Simulation summary

r2SCAN gives Ti5S8 (C2/m) (-1.2% biaxial strain in the (001) plane) a unit-cell edge length a of 11.40 angstrom, a lattice parameter b of 6.799 angstrom, a c lattice constant of 8.220 angstrom, a density of 3.555 g cm⁻³, a nearest-neighbor distance averaged over all atoms of 2.414 angstrom and a minimum first-shell coordination distance d_min of S of 2.376 angstrom.

PET-OMAD-S (machine-learned potential) gives ordered Sc₀.₅Ga₀.₅N (No. 123) an average volume per atom of 10 Å^3/atom.

PBE predicts that SnHfSr₂O₆ (No. 87) (+2% [110] uniaxial strain) has a theoretical smallest direct gap of 4.463 eV.

PET-OMat-S (machine-learned potential) predicts that NiPtIr₂Si₄ (No. 6) (-3% (001) biaxial strain, out-of-plane dimension fixed) has a strain energy per atom of 38.80 meV/atom and a mean in-plane stress (negative in compression) of -15.61 GPa.

r2SCAN gives Mg2Zn3O5 (Cm) (-1% biaxial strain in the (001) plane) a unit-cell edge length a of 10.56 angstrom, a lattice parameter b of 3.200 angstrom, a c lattice constant of 7.907 angstrom, a density of 4.590 g cm⁻³, a nearest-neighbor distance averaged over all atoms of 1.961 angstrom and a minimum first-shell coordination distance d_min of Mg of 1.953 angstrom.

PET-OMat-S+D3(BJ) (machine-learned potential) predicts that Al₂NP (No. 160) (+2.4% (0001) biaxial strain, out-of-plane dimension fixed) (remark: without LO-TO splitting) has an ω_max(Γ) of 627 1/cm.

r2SCAN gives Ag2CeAs2 (P-3m1) (remark: doubtful) an average electron effective mass of 6.91 m0.

PET-OMat-S (machine-learned potential) predicts that CoPdCaAs₂ (No. 115) has an average volume per atom of 18 Å^3/atom.

HSE06@PBE gives HfAl₂CaO₆ (No. 44) (+2.4% strain along [100], no Poisson relaxation) a theoretical VBM–CBM gap of 6.0 eV.

MACE-MPA-0+D3(BJ) (machine-learned potential) gives ScHO₂ (No. 11) an average volume per atom of 9 Å^3/atom.

vdW-DF-C09 gives ReMo₂TiS₈ (No. 44) (+1% strain along [100], no Poisson relaxation) a density of states within about 0.4 eV of the Fermi energy of 0.186 states/eV per atom, a strain energy per atom of 1.141 meV/atom and a stress along the uniaxial loading direction (positive for tension) of 2.119 GPa.

PBEsol gives GaFeMnAs (No. 4) (+2.25% equibiaxial strain in (010)) a distance from As to its farthest first-shell neighbor of 3.050 angstrom and an ε⊥ (normal to the (010) plane) of -1.694 %.

PBE predicts that NbTaO₅ (No. 25) (under +3.38% shear between [100] and [001]) has a theoretical VBM–CBM gap of 1.9 eV.

Measurements on unstrained AgNbO3 (phase not stated) find a band gap of 2.7 eV. HSE06@PBE gives AgNbO₃ (silver niobium oxide) (No. 63) (-1% [001] uniaxial strain) a theoretical VBM–CBM gap of 2.9 eV.

WC predicts that ordered In₀.₅Sc₀.₅N (No. 160) has an average volume per atom of 15 Å^3/atom.

WC gives ordered MnGa₀.₇₅Al₀.₂₅ (No. 47) (at the lattice parameters of Ti₄Ga₃Al) a density of states within about 0.2 eV of the Fermi energy of 0.570 states/eV per atom, a spin polarization ratio near the Fermi energy of -37.84 % and a maximum site-projected spin moment of 2.803 μ_B.

SevenNet-l3i5 (machine-learned potential) predicts that LaZnSbSe (P4/nmm) (remark: doubtful: it relaxed to a cell whose proportions differ from the given one's by over 8%) has an average volume per atom of 26 Å^3/atom.

r2SCAN predicts that InCu7O4 (C2/m) has a directional harmonic mean hole mass ⟨1/mh*⟩⁻¹ of 1.520 m0.

PBE gives Al₃Ru (No. 65) (at the lattice parameters of AgAl₃) a magnetic moment of 0.1 μ_B/atom.

MACE-MPA-0 (machine-learned potential) predicts that NbNiAl2 (I4/mmm) (remark: doubtful: it relaxed to a cell whose proportions differ from the given one's by over 8%) has a ΔHf of -0.2 eV/atom.

r2SCAN gives GaIn₂As₃ (No. 119) an average volume per atom of 27 Å^3/atom.

PBEsol gives a sheet of CuO a work function Φ of 5.0 eV.

PBEsol gives YNa₂S₂F (No. 65) a density of 2.814 g cm⁻³, a nearest-neighbor distance averaged over all atoms of 2.484 angstrom, a unit-cell edge length a of 7.167 angstrom, a lattice parameter b of 8.223 angstrom, a c lattice constant of 4.366 angstrom and a S-site bond length averaged over the 6 nearest neighbours of 2.819 angstrom.

PBE gives Ta2CN (P-6m2) (-1.2% uniaxial strain along [0001]) an average volume per atom of 11 Å^3/atom.

LAK predicts that NbPb₂ScO₆ (No. 38) has a directional harmonic mean hole mass ⟨1/mh*⟩⁻¹ of 0.695 m0.

PBEsol gives HfZr3O8 (I-42m) (+1.5% biaxial strain in the (110) plane) (remark: doubtful) a directional harmonic mean hole mass ⟨1/mh*⟩⁻¹ of 1.211 m0.

SevenNet-0 (machine-learned potential) gives TiS (P63/mmc) a lowest zone-center optical phonon frequency (negative if imaginary) of 176.2 1/cm.

PBEsol gives CrCdSe₂ (No. 160) (+1% [112̄0] uniaxial strain) an average volume per atom of 26 Å^3/atom.

SevenNet-0 (machine-learned potential) gives β1-ThK₂F₆ an average volume per atom of 17 Å^3/atom.

LDA predicts that antiperovskite InLa₃N (No. 221) has a density of states within about 0.2 eV of the Fermi energy of 0.535 states/eV per atom.

PBE gives InAg₂Au (No. 156) (-1.2% equibiaxial strain in (112̄0)) an average volume per atom of 19 Å^3/atom.

PBEsol+D3 gives orthorhombic SiSe2 (Ibam) (-1.5% biaxial strain in the (001) plane) (remark: doubtful: it relaxed to a cell whose proportions differ from the given one's by over 8%) a lowest zone-center optical phonon frequency (negative if imaginary) of 72.77 1/cm.